Simulation summary

compound	symmetry	method	result
triclinic IrTe2	P-1	r²SCAN+rVV10	intraband plasma frequency maximised over crystal directions 4.40 eV; mean plasma frequency ω$_p$,∥ parallel to the layers 3.53 eV
KNiAs	#129	r²SCAN+rVV10	intraband plasma frequency maximised over crystal directions 4.69 eV; plasma frequency anisotropy (ω$_p$,max − ω$_p$,min) 3.06 eV
Hf$_5$AlPb$_2$	#140	r²SCAN+rVV10	intraband plasma frequency maximised over crystal directions 3.18 eV; plasma frequency anisotropy (ω$_p$,max − ω$_p$,min) 1.32 eV
Rh3Ga2Pb	P6/mmm	r²SCAN+rVV10	intraband plasma frequency maximised over crystal directions 5.75 eV; plasma frequency anisotropy (ω$_p$,max − ω$_p$,min) 3.22 eV